Nb3Ru4Cu (I4/mmm), neutral Cu-on-Nb antisite (14-fold site), 32-atom cell; r2SCAN+D3(BJ); DOS within ~0.4 eV of EF: 0.423 states/eV per atom